Calculated properties

Formula	Symmetry	Functional	Remark	Result
Na4NiPtSe4	Cm	DFT-PBEsol	doubtful	orientationally averaged electronic relative permittivity εr,∞ 8.582; isotropically averaged refractive index n(λ → ∞) 2.929
ZnGeWO6	P-31c	DFT-PBEsol	-	orientationally averaged electronic relative permittivity εr,∞ 6.006; isotropically averaged refractive index n(λ → ∞) 2.451; optical birefringence (extraordinary minus ordinary) -0.044
Ba3CaAu2O4Cl2	Pm	DFT-PBEsol	-	orientationally averaged electronic relative permittivity εr,∞ 3.913; isotropically averaged refractive index n(λ → ∞) 1.978
La2CoAlO6	R-3	EV93	doubtful	orientationally averaged electronic relative permittivity εr,∞ 6.058; isotropically averaged refractive index n(λ → ∞) 2.461
In2Al3P3S3	Pmm2	DFT-PBEsol	-	orientationally averaged electronic relative permittivity εr,∞ 7.248; isotropically averaged refractive index n(λ → ∞) 2.692
Be2In4SiGeN8	Amm2	EV93	-	orientationally averaged electronic relative permittivity εr,∞ 6.164; isotropically averaged refractive index n(λ → ∞) 2.483
CsAuZnTe2	Cmme	AK13	-	orientationally averaged electronic relative permittivity εr,∞ 5.101; isotropically averaged refractive index n(λ → ∞) 2.259
CuBiSF2	Cmcm	DFT-PBEsol	-	orientationally averaged electronic relative permittivity εr,∞ 6.237; isotropically averaged refractive index n(λ → ∞) 2.497